Computed values

| compound | space group | method | calculated band gap with spin-orbit coupling [eV] |
|---|---|---|---|
| LaAu4Al8Si | I4/mmm | r2SCAN | 0.00 |
| NiMnNp2S5 | Cmc21 | r2SCAN | 0.00 |
| Au<sub>2</sub>PtLa<sub>8</sub> | C2/m | r2SCAN | 0.00 |
| InHf3N2 | P63/mmc | HSE06 | 0.00 |
| NbTa<sub>2</sub>Sc<sub>3</sub>C<sub>6</sub> | C2/m | HSE06 | 0.00 |
| SnMn<sub>2</sub>S<sub>4</sub> | Imma | r2SCAN | 0.00 |
| Ag4Te2Se | C2/m | HSE06 | 0.00 |
| Ni<sub>2</sub>PuGeH | Cmcm | r2SCAN | 0.00 |